the aqueous cleavage of the Si-H bond of SiH3-H by F⁻ (3 further explicit waters, etchant at 1 mol/L, associative path) was studied in ωB97M-V/SMD//B3LYP-D4 (remark: this method missed its lab check), where its ΔG(separated reactants → reactant complex) at 25 °C equals 27.0 kJ/mol, its G_rel of the 1st TS (forming Si–F bond, 25 °C, zero at separated reactants) equals 63.4 kJ/mol, its ΔG(INT) vs. separated reactants (adduct, 25 °C) equals 54.2 kJ/mol, its free energy of the Si–H cleavage/H-transfer transition state TS2 at 25 °C relative to the reactants at infinite separation equals 108.2 kJ/mol and its relative Gibbs energy of the post-reaction complex (25 °C, separated reactants as zero) equals -20.9 kJ/mol.
SiHI₂ adsorbed on Si-terminated NbSi₂(101̄2) precovered with 6.5 Br per nm² (surface cell area 1.53 nm²) was studied in optB88-vdW//rev-vdW-DF2 (remark: the same calculation in rev-vdW-DF2 missed its lab check on clean surfaces; the surface itself rearranges; the layer rearranges into a higher form than its reference, and a lower one may exist; an adsorbed state may be short-lived), where its adsorption energy penalty vs. the clean surface (positive = weaker binding) equals 1.11 eV.
Al(CH3)3F adsorbed on Mo(111) was studied in r2SCAN+rVV10//rev-vdW-DF2 (remark: the same calculation in rev-vdW-DF2 missed its lab check; some starts fell apart, so it may be short-lived), where its formation energy (reference phases: Al(s), CH₄(g), HF(g), H₂(g)) equals -1.74 eV.
Within HSE06 + Boltzmann transport with a constant relaxation time, rhombohedral Ni₃S₂ (at the r2SCAN equilibrium geometry) (remark: the same calculation in r2SCAN missed its lab check on Hall coefficients for a constant mean free path) is found to have an ordinary RH (B ∥ a, B → 0, 295 K) of -1.33 ×10⁻¹⁰ m³/C, a low-field ordinary RH (295 K, H ∥ c) of -1.48 ×10⁻¹⁰ m³/C and a direction-averaged ordinary low-field Hall coefficient RH at 295 K (negative for electrons) of -1.38 ×10⁻¹⁰ m³/C.
AgCa (Cmcm, orthorhombic) (single-crystalline, (100) top surface, in-plane current with I ⟂ [001], specularity parameter p = 0 at all surfaces) was studied in r2SCAN + a Boltzmann size-effect model (remark: not checked against measurements; its bulk resistivity comes from a calculation that missed its lab check), where its resistivity at 295 K for a film thickness of 5 nm equals 23.8 μΩ·cm, its resistivity at 295 K for a film thickness of 10 nm equals 18.6 μΩ·cm and its resistivity at 295 K for a film thickness of 20 nm equals 15.9 μΩ·cm.
the reaction Rh(cyclo[CH2CH2CHCHCH2CHCHCH])(EtCp)* → Rh(EtCp)* + cyclo[CH2CH2CHCHCH2CHCHCH]* on Rh(211) was studied in rev-vdW-DF2 (remark: this method puts whole depositions too far uphill), where its reaction energy with each species adsorbed separately equals -0.98 eV.
A Ga atom (bonded to 5 O at 1.85 to 2.07 Å) (the higher in coupling of 2 such) in amorphous indium gallium zinc oxide with an atomic ratio of In:Ga:Zn = 4:1:1 (defect-free quenched configuration #2) was studied in r2SCAN with semicore states (remark: such values missed their lab check; a learned potential made the glass), where its ⁷¹Ga quadrupolar coupling constant C_Q equals -12.6 MHz.
An N atom (in C6H18N3Ti; bonded to 2 C and Ti; one of 3 alike) of the adsorbed product of the step N-H* + Ti(NMe2)4 → N-Ti(NMe2)3* + HNMe2 on β-Si₃N₄ (0001) with surface densities of 6.0 nm⁻² for NH₂ and 6.0 nm⁻² for NH (surface coverage 0.67 nm⁻²) was studied in r2SCAN ΔSCF on r2SCAN+rVV10 geometries (remark: its lab check passed, but had no case like this; the product may have lower forms), where its N 1s BE (vs. E_vac of the adsorbate-free surface, one-point calibration to experiment) equals 402.05 eV, its ΔBE(N 1s) vs. the substrate peak equals 1.63 eV, its initial-state N 1s chemical shift referenced to the substrate signal equals 1.44 eV and its final-state contribution to the N 1s core-level shift relative to the substrate peak equals 0.19 eV.